Computed values

When ZnIn2Cl2F2 [C2/m] is calculated with r2SCAN+rVV10, the hole mass (along b) is 0.38 m_e, the hole mass (at 3° from the normal to the bc plane) is 0.95 m_e and the hole mass (at 3° from c) is 1.9 m_e. We ran r2SCAN meta-GGA on h-tungsten trioxide [P6_3/mcm] and found that its hole mass (in the ab plane) is 2.5 m_e and its hole mass (along c) is 1.4 m_e. We ran r2SCAN+rVV10 on La2Br5 [P2_1/m] and found that its hole mass (along b) is 7.4 m_e and its hole mass (along [10−1]) is 10 m_e. When Na2Co(CO3)(SO4) [P2_1] is calculated with r2SCAN+U, the hole mass (normal to the bc plane) is 9.7 m_e. When AgV(SO4)2 [R-3] is calculated with r2SCAN+U, the hole mass (in the ab plane) is 4.2 m_e and the hole mass (along c) is 21 m_e. We ran r2SCAN meta-GGA on Lu4Hf3O12 [P-1] and found that its hole mass (at 34° from c) is 5.3 m_e, its hole mass (at 24° from the normal to the ac plane) is 5.6 m_e and its hole mass (at 27° from the normal to the bc plane) is 8.8 m_e. When KPbPmBr6 [P-31c] is calculated with r2SCAN+rVV10, the hole mass (in the ab plane) is 6.5 m_e and the hole mass (along c) is 7.2 m_e. We ran r2SCAN+rVV10 on C10H16Ag2I4N4 [P-1] and found that its hole mass (at 19° from the normal to the ac plane) is 1.2 m_e and its hole mass (at 19° from a) is 7.1 m_e.